Computed values

crystal; symmetry; case; theory; remark; result
ZnAu2CuBa4; Cm; -; AM05; -; theoretical band gap 0.00 eV
Cd2SrK2O4; C2/m; rubidium on the potassium site, site fraction 1/6; LDA; doubtful: it includes the strain energy of another functional's geometry; substitution energy 0.16 eV
Sc3CAs; Cmcm; (100) surface, 7.1 Å thin film; HSE06; -; work function 3.16 eV
In3Mg4; P6_3/m; silver on the magnesium site (next to 9 In and 3 Mg), site fraction 1/16; HSE06; doubtful; substitution energy 0.05 eV
AuCu2Sn3; R-3; (11-20) surface, 3.6 Å film; r²SCAN; -; work function 4.45 eV
In2IrSr; -; film, in (001) orientation,, ca. 8 Å thick, outermost indium exchanged for gallium; HSE06; -; theoretical band gap 0.00 eV
1T-PtSe2; P-3m1; zirconium on the platinum site, site fraction 1/9; GFN1-xTB (tight binding); -; density of states within about 0.4 eV of the Fermi level 0.316 states/eV per atom
Zn2Zr3La2; R3m; -; r²SCAN; -; volume 24.8 Å³/atom